{"formula": "Al1 Co1 Rh1 Ru1(11-20) surface", "sg": "P3m1", "case": "film 6.8 angstroms in thickness", "xc": "HSE06", "total magnetic moment per atom [μ_B/atom]": 0.98}
{"formula": "Nb1 Pd2(110) surface", "sg": "I4/mmm", "case": "film 4.7 angstroms in thickness", "xc": "LDA (VWN)", "remark": "doubtful: it includes the strain energy of another functional's geometry", "surface energy [J m-2]": 2.03}
{"formula": "Pb5 S1 Se7 Sn3", "sg": "Pm", "case": "neutral Se_{Pb} defect (site 2 of 5), 32-atom simulation cell, with respect to the elemental phases", "xc": "TM", "remark": "doubtful: it includes the strain energy of another functional's geometry", "defect formation enthalpy ΔHf [eV]": 1.90}
{"formula": "Al4 Co1 Rh1 Ru2", "sg": "R3m", "case": "Ni_{Ru} defect (8-fold site), site fraction 1/8", "xc": "r2SCAN", "energy of substitution [eV]": -0.13}
{"formula": "Ca2Rh3P", "sg": "R-3m", "case": "neutral Ca-on-Rh antisite, 24-atom cell, from the pure elements", "xc": "PET-MAD-S 1.6 (machine-learned potential)", "defect formation enthalpy ΔHf [eV]": 2.02}
{"formula": "Ni2 Si3 Ti1", "sg": "I4/mmm", "xc": "HSE06", "density of electronic states g(E) within roughly 0.4 eV on either side of the Fermi level [states/eV per atom]": 0.329}
{"formula": "Er1 K1 Te2", "sg": "R-3m", "xc": "LDA+U+SOC", "remark": "doubtful: the run may have ended in a false, metastable or unconverged electronic or spin state", "total magnetic moment per atom [μ_B/atom]": 0.71}
{"formula": "Ga2 Hg1 Se3 Te1", "sg": "P1", "case": "Li_{Hg} defect, site fraction 1/5", "xc": "HSE06", "remark": "doubtful: it includes the strain energy of another functional's geometry", "energy of substitution [eV]": -0.43}